First-principles data

According to HSEsol, a neutral Ge vacancy in Sc2GeSe (space group R-3m) (28-atom cell) has a mean density of states in a window of roughly ±0.4 eV centred on EF of 0.211 states/eV per atom.
According to r²SCAN, trigonal MoTaSi₂C₄ (space group P3m1, no. 156) has a mean density of states in a window of roughly ±0.4 eV centred on EF of 0.372 states/eV per atom.
According to r²SCAN, a neutral silicon vacancy (site 2 of 2) in rhombohedral Sn₃Ge₃Si₂ (space group R3m, no. 160) (32-atom cell) (remark: doubtful: a label or description may not fit the structure that was computed) has a mean density of states in a window of roughly ±0.4 eV centred on EF of 0.219 states/eV per atom.
According to HSE, a neutral palladium-on-arsenic antisite defect (4-fold site) in tetragonal Pd₄Sr₂PAs₃ (space group P-4m2, no. 115) (40-atom cell) has a mean density of states in a window of roughly ±0.4 eV centred on EF of 0.423 states/eV per atom.
At the optB88-vdW level, orthorhombic VW₃S₆Se₂ (space group Imm2, no. 44) shows a mean density of states in a window of roughly ±0.4 eV centred on EF of 0.337 states/eV per atom.
At the optB86b-vdW level, Nb2C (space group P-3m1) shows a mean density of states in a window of roughly ±0.4 eV centred on EF of 0.540 states/eV per atom.
According to SCAN, a neutral calcium-on-palladium antisite defect (site 2 of 4) in tetragonal Pd₉Mg₂Ca (space group P4/mmm, no. 123) (24-atom cell) has a mean density of states in a window of roughly ±0.4 eV centred on EF of 0.637 states/eV per atom.
At the MS-B86bl level, A15 Nb3Pt (space group Pm-3n) shows a mean density of states in a window of roughly ±0.4 eV centred on EF of 1.084 states/eV per atom.